r2SCAN+rVV10 run on scandium zirconium nitride ScZrN2 (P4/mmm) finished: net moment = 0.00 μB/atom
r2SCAN+U run on FeSiO3 (C2/c) finished: net moment = 0.00 μB/atom